r2SCAN+rVV10 gives Y₂Ti₂O₅Te₂ (001) (space group I4/mmm, #139) (Te-terminated, with Y beneath) a perpendicular relaxation of the outermost tellurium atoms away from the slab's central plane of 0.01 Å.
r2SCAN+rVV10 gives Tl₃As₂Br₉ (space group Cm, #8) a formation energy per atom of -0.7 eV/atom.
r2SCAN gives the dilute limit of Ta doping in δ-AuSn (space group P6₃/mmc, #194) (remark: it replaces Au; with a chemical potential of -0.21 eV for the replaced atom) a dissolution energy from the elemental solute of 1.17 eV.
r2SCAN gives BaBi₂F₈ (001) (space group C2/m, #12) (F-terminated, with 2 F beneath, from the bulk band edges) an E_vac − E_VBM of 7.2 eV.
r2SCAN with HSE06 band edges gives Al on Zn's site in Zn2OS (space group I-42d) (in the growth that favours it most) an E_form at the VBM (q = +1) of -0.22 eV and an E_form at the VBM (q = 0) of 2.31 eV.
r2SCAN+U predicts that the (100) surface of BaCoF5 (space group P212121) (ending in F over F (out of CoF), Ba, Co (out of CoF) and F, from the bulk band edges) has an E_vac − E_CBM of 5.6 eV.
r2SCAN predicts that SrSc₂S₄ (101) (space group Pnma, #62) (S-terminated, with ScS beneath, from the bulk band edges) has an E_vac − E_VBM of 6.1 eV.
r2SCAN with HSE06 band edges gives nickel incorporated on the cobalt sublattice in silver cobalt oxide (AgCoO₂) (space group P6₃/mmc, #194) (growth conditions giving the lowest defect formation energy) an E_form at the VBM (q = +1) of -1.02 eV, an E_form at the VBM (q = 0) of 0.25 eV and an E_form at the VBM (q = -1) of 2.02 eV.
HSE06 predicts that a sulfur divacancy (V_{S}–V_{S}) in 2H-tungsten disulfide (space group P6₃/mmc, #194) (remark: v_S–v_S(-2) has its parts in two layers) has a (2-/1-) defect level above the top of the valence band of 1.44 eV and a (2-/1-) defect level below the bottom of the conduction band of 0.07 eV.
r2SCAN+rVV10 with HSE06 band edges gives N on S's site in Ge2SeS (space group P21/m) (in the growth that favours it most) (remark: further charges may be stable) an E_form at the VBM (q = +1) of 2.33 eV, an E_form at the VBM (q = 0) of 2.32 eV and an E_form at the VBM (q = -1) of 2.57 eV.
r2SCAN+rVV10 with HSE06 band edges predicts that an interstitial hydrogen atom in GST124 (GeSb₂Te₄) (space group R3m, #160) (growth conditions giving the lowest defect formation energy) (remark: further charges may be stable) has an E_form at the VBM (q = +1) of 1.26 eV and an E_form at the VBM (q = -1) of 1.92 eV.
r2SCAN+rVV10 predicts that ordered W₀.₅Mo₀.₅Te₂ (space group Cm, #8) has an out-of-plane distance between a layer's outermost nuclei of 4.12 Å, an interlayer d-spacing of the bulk of 7.18 Å and a minimum interlayer atom–atom distance of 4.05 Å.
r2SCAN gives a self-trapped hole polaron in potassium metatitanate (K₂TiO₃) (space group Cmcm, #63) a polaron self-trapping energy of 0.72 eV, a trap level above the valence band edge of 2.30 eV and an energy cost of the lattice distortion of 1.58 eV.
HSE06 gives a random mixed crystal of Ba₂LaRu₀.₅Bi₀.₅O₆ (space group P1̄, #2) a calculated bandgap of 2.8 eV.
r2SCAN gives the (110) surface of AgCu2MnSe4 (space group I-42m) (ending in AgMnSe2 over Se and, on the other side, ending in Se over 2 Cu) a γ_avg of 0.41 J m-2 and a mean direction-averaged surface stress (tensile positive) of 0.2 N/m.
r2SCAN with HSE06 band edges gives N on O's site in Ba2AlNbO6 (space group Fm-3m) a number of unpaired electrons in the +1 charge state of 2, a number of unpaired electrons in the 0 charge state of 1 and a number of unpaired electrons in the -1 charge state of 0.00.